Simulation summary

hybrid DFT (HSE06) gives F on O's site next to interstitial H in monoclinic HfO2 [P21/c] (on the O site with 3 Hf neighbours at a mean 2.08 Å, net spin 1 μB at charge -1 and 0 μB at charge -2, in a metastable form at charge -2) (remark: one charge is never the lowest (negative U); one charge would lose its carrier to a band; such energies were too low in their lab check) a vertical photoionization energy for electron emission from charge state -2 of 0.80 eV. RPBE gives hexagonal carborundum [P63mc, #186] (4H, biaxial tension, ε_xx = ε_yy, σ_zz = 0, z ⊥ (10-10)) an average in-plane true stress at 0.8% biaxial strain of 4.06 GPa, an average in-plane true stress at 2% biaxial strain of 9.71 GPa, an average in-plane true stress at 4% biaxial strain of 18.0 GPa, an average in-plane true stress at 6% biaxial strain of 24.9 GPa, an average in-plane true stress at 8% biaxial strain of 30.4 GPa and an average in-plane true stress at 10% biaxial strain of 34.8 GPa. LAK on r2SCAN geometries predicts that an O atom (bonded to 2 In and 2 Ga; 2.96 Å from the defect) at an O vacancy holding two H (charge 0; as two H on metals; the missing O was bonded to 2 In and 1 Zn; nearest metals In at 2.0 Å, In at 2.4 Å, Zn at 3.2 Å, Ga at 3.3 Å and Ga at 3.6 Å) in InGaZnO4 with an amorphous structure (remark: such values missed their lab check; a learned potential made the glass) has a ¹⁷O C_Q of -1.44 MHz. r2SCAN ΔSCF on r2SCAN+rVV10 geometries gives a C atom (bonded to O and Ru, and to 3 Ru of the surface; one of 2 alike) of intact adsorbed RuCpEt(CO)2 on clean Ru(0001) (adsorption density 0.99 nm⁻²) (remark: not checked against measurements; at best metastable, as a reacted form is lower) a core-level C 1s binding-energy shift (relative to C bonded to O and Ru in gaseous RuCpEt(CO)2, after adding the adsorbate-free surface's work function) of -2.32 eV, an initial-state part of the C 1s shift (relative to C bonded to O and Ru in gaseous RuCpEt(CO)2, after adding the adsorbate-free surface's work function) of 0.91 eV and a final-state (screening) part of the C 1s shift (relative to C bonded to O and Ru in gaseous RuCpEt(CO)2, after adding the adsorbate-free surface's work function) of -3.23 eV. hybrid DFT (HSE06) gives wurtzite Al0.75Sc0.25N with Mg on 8.33% of the cation sites and Hf on 8.33% of the cation sites (stress-free, one quasi-random Al28Sc12Hf4Mg4N48 cell) (remark: the same calculation in r2SCAN+rVV10 missed its lab check) an optical dielectric constant normal to the c-axis of 4.79 and a high-frequency relative permittivity ε_∞ along c of 5.06. optB88-vdW//r2SCAN+rVV10 predicts that the reaction Hf(NMe2)4 → C8H23HfN4* + H* (by C-H scission; Hf(NMe2)4 = tetrakis(dimethylamido)hafnium) at a full inhibitor layer of 1,3-dimethylimidazol-2-ylidene (bound by IMe → C5H7N2* + ½ H2; 3.4 per nm²) on clean Cu(111) (A = 1.48 nm² per cell) (remark: not checked against measurements; its electronic state is in doubt; the inhibitors move aside, over an unknown barrier) has a transition-state energy referenced to the reactants at infinite separation of 1.06 eV and a reaction barrier from the adsorbed state of 2.00 eV. B2GP-PLYP-D3(BJ)//ωB97X-D3(BJ) predicts that La(OH) → La + OH (gas phase) (remark: not checked against measurements; spin-contaminated; an atom's spin-orbit lowering may be too small) has a 0 K bond dissociation energy of 5.40 eV. harmonic transition-state theory on RPBE//rev-vdW-DF2 predicts that the CH2C + O → CHC + OH reaction with all species adsorbed on W(110) (remark: a lower path, on which other bonds change too, may exist) has a log10 of the forward rate constant in s⁻¹ at 200 °C, per site at unit coverages of -2.5, a log10 of the forward rate constant in s⁻¹ at 300 °C, per site at unit coverages of 0.2, a log10 of the forward rate constant in s⁻¹ at 400 °C, per site at unit coverages of 2.1 and a log10 k_b (s⁻¹ per site, unit coverages) at 300 °C of 2.2.